DFT results

## gaseous VH(OEt)3, name: triethoxohydridovanadium
ωB97X-D3(BJ) results
Hirshfeld charge q(V): 0.49 e
Hirshfeld partial charge on the terminal hydrogen bound to the central vanadium: -0.13 e
least positive Hirshfeld charge on one ethoxo ligand: -0.16 e
most positive Hirshfeld charge on one ethoxo ligand: -0.11 e
V Hirshfeld spin population: 0.95
integrated spin density on the monoatomic H ligand of the central V (Hirshfeld partitioning): 0.00